Calculated properties

Q: What does harmonic transition-state theory on r²SCAN+rVV10//rev-vdW-DF2 give for dissociation of adsorbed CH3NCH2 into CH3NCH* and H* on Al-terminated RuAl(100) (remark: the same calculation in rev-vdW-DF2 missed its lab check on barriers)?
A: The log10 kf(200 °C) in s⁻¹ is 8.8, the log10 kf(300 °C) in s⁻¹ is 9.6, the log10 kf(400 °C) in s⁻¹ is 10.2, the log10 of the site-normalized backward rate constant in s⁻¹ at unit coverages, 300 °C is 10.0 and the reactive sticking coefficient at 300 °C (log10) is 0.0.

Task: estimate the harmonic transition-state theory on optB88-vdW//rev-vdW-DF2 result for the bond scission of adsorbed SiBr3CH3 that gives SiBr3* and CH3* on the Si-terminated (10-12) surface of TaSi2 (remark: the same calculation in rev-vdW-DF2 missed its lab check on barriers; only an estimate, as no saddle converged; further bonds break past the saddle).
Answer: log10 kf(200 °C) in s⁻¹ -2.3, log10 kf(300 °C) in s⁻¹ 0.5, log10 kf(400 °C) in s⁻¹ 2.4, log10 of the site-normalized backward rate constant in s⁻¹ at unit coverages, 300 °C -3.8 and reactive sticking coefficient at 300 °C (log10) -11.3

Task: estimate the harmonic transition-state theory on rev-vdW-DF2 result for the reaction hfac* + N2H4* → Hhfac* + NH2NH* on Cu(111) (Hhfac: hexafluoroacetylacetone (enol), hfac: hexafluoroacetylacetonate) (remark: this method missed its lab check on barriers; a lower minimum lies just before the saddle).
Answer: log10 k_fwd (s⁻¹ per site, unit coverages) at 200 °C 8.2, log10 k_fwd (s⁻¹ per site, unit coverages) at 300 °C 8.7 and log10 k_fwd (s⁻¹ per site, unit coverages) at 400 °C 9.1

Task: estimate the harmonic transition-state theory on optB88-vdW//rev-vdW-DF2 result for Si(CH3)2(CHCH2)(ads) → Si(CH3)(CHCH2)(ads) + CH3(ads) on Al-terminated theta-CuAl2(001) (remark: the same calculation in rev-vdW-DF2 missed its lab check on barriers).
Answer: log10 kf(200 °C) in s⁻¹ 2.0, log10 kf(300 °C) in s⁻¹ 3.9, log10 kf(400 °C) in s⁻¹ 5.3 and log10 of the site-normalized backward rate constant in s⁻¹ at unit coverages, 300 °C 2.3